Computed values

[DFT (PBEsol)] CsRbInBiI₆ in No. 146: mean electron effective mass = 0.18 m_e
[DFT (PBEsol)] ordered Rb₂S₀.₅Se₀.₅ in No. 123: mean electron effective mass = 0.32 m_e
[r2SCAN meta-GGA] IrAlF₆ in No. 148: mean electron effective mass = 3.56 m_e
[r2SCAN meta-GGA] Sr₂TeH₂ in No. 12 (remark: doubtful): mean electron effective mass = 0.40 m_e
[r2SCAN meta-GGA] rhombohedral LaGaO₃: mean electron effective mass = 0.48 m_e
[HSE06 hybrid DFT] honeycomb layered Na₃SbCo₂O₆: mean electron effective mass = 0.38 m_e
[LAK] SbTeBr in No. 156, free-standing 2D crystal, 1 layer: mean electron effective mass = 0.17 m_e
[r2SCAN meta-GGA] Li2ZnSiS2Te2 in C2 (remark: doubtful): mean electron effective mass = 0.33 m_e
[r2SCAN meta-GGA] Zr₂Pt₂GaBi in No. 122: mean electron effective mass = 0.84 m_e
[r²SCAN+rVV10] K₂PbSn₂Se₄ in No. 12: mean electron effective mass = 0.29 m_e
[r²SCAN+D3(BJ)] ordered Hf₀.₅Zr₀.₅S₁.₅Se₀.₅ in No. 12, free-standing 2D crystal, 1 layer: mean electron effective mass = 0.41 m_e
[r²SCAN+rVV10] ordered Sn₀.₅Ge₀.₅SSe in No. 11, free-standing 2D crystal, 1 layer (remark: doubtful): mean electron effective mass = 0.36 m_e